Computed values

formula & symmetry & case & theory & average P–Si bond length over 3 bonds to the defect P [Å] & total spin magnetic moment [μ_B] \\
\hline
4H-SiC & P63mc & P on C's site next to vanadium (V, which isn't a vacancy) on Si's site, 4H polytype, charge 0, C3v symmetry & DFT-r2SCAN & 2.152 & 2 \\